Simulation summary

Within HSE06 on r2SCAN geometries, selenium-doped SnO2 (space group P42/mnm) with 3.12% of the oxygen substituted (1.7×10²¹ dopant atoms/cm³) (neutral dopant array, unrelaxed cell (undoped r2SCAN lattice), site symmetry m, SOC off) (remark: not checked against measurements; another form is close in energy, and other methods may prefer it) is found to have a calculated mean energy of the second-lowest Se p level in the gap (above the valence band edge) of 1.07 eV, a calculated bottom of the second-lowest Se p level in the gap (above the valence band edge) of 1.03 eV, a calculated top of the second-lowest Se p level in the gap (above the valence band edge) of 1.10 eV, a filling of the second-lowest Se p level in the gap of 100 % and a share on Se of the second-lowest Se p level in the gap of 49 %.